We ran hybrid DFT (HSE06) on ScIr2CuB2 [Cmmm] (remark: without LO-TO splitting) and found that its highest-frequency Γ mode without LO–TO splitting is 635 1/cm.
When InGaAlP3 [Imm2] is calculated with GFN1-xTB (tight binding) (remark: without LO-TO splitting), the highest-frequency Γ mode without LO–TO splitting is 380 1/cm.